1. Si(100)-2×1 with the dangling bond of every dimer atom saturated by one H, etch step H2O2(g) → H2O (near the surface, with no covalent bond to it) + O (on a further Si and a further Si), with the surface's Si-Si parted (the first reaction of H2O2 near the Si-Si dimer bond of (*Si)2(*SiH)SiH; biaxially strained by -2%), 1.14 nm² cell: r2SCAN+rVV10 out-of-plane dipole change per cell at the transition state (relative to the surface before reaction, positive outwards) -0.13 e Å, out-of-plane dipole change per cell with the reaction products still adsorbed (relative to the surface before reaction, positive outwards) 0.05 e Å